DFT results

adsorbate-free In2O3(111) (bixbyite), ligand transfer O* + SiF4 → O-SiF3* + F*, which hands F to a top In atom (originally bonded to 5 O), 1.78 nm² cell | r²SCAN+rVV10 (remark: the ligand ends on another atom) | F-In distance in the product between the atoms that were meant to bond: 3.63 Å | new silicon–oxygen bond length in the product: 1.61 Å